First-principles data

zinc-blende CdS [#216], +2% uniaxial deformation along [001], cell otherwise fixed by HISS => computed band gap 2.5 eV; vs expt.: unstrained CdS (sphalerite, F-43m): band gap 2.4 eV
Y2HfP3 [P-3m1] by r2SCAN+SOC => electronic DOS in a window of about ±0.2 eV centered on the Fermi energy 0.243 states/eV per atom
trigonal Co2GaGe2 [#164] by PBEsol => lowest optical phonon frequency at Γ (imaginary shown as negative) 139.5 cm^-1, phonon-induced electrical resistivity parallel to the basal plane at 300 K 9.807 μΩ-cm, 300 K lattice-scattering resistivity along c 18.24 μΩ-cm, dimensionless electron–phonon coupling λel-ph 0.162, electron mean free path λ (300 K) 15.44 nm
tetragonal HfRuVSi2 [#119] by HSE06 (remark: doubtful) => elastic tensor component C44 89.40 GPa